DFT results

## ZrTiAu2In4 [Cmmm]
SevenNet-0 (machine-learned potential) results
energy of mixing from TiAuIn2 and ZrAuIn2 in the P4/mmm structure: 2.141 meV/atom